Simulation summary

copper gold germanide (CuAu8Ge2) (No. 12) | r²SCAN | electric field gradient (EFG) Vzz at copper nuclei: -4.24 ×10²¹ V/m² | Cu quadrupolar asymmetry parameter ηQ: 0.41 | magnitude of CQ(Cu): 22.6 MHz | maximum copper nuclear quadrupole resonance (NQR) frequency: 11.6 MHz | electric field gradient (EFG) Vzz at germanium nuclei: 0.71 ×10²¹ V/m² | Ge quadrupolar asymmetry parameter ηQ: 0.24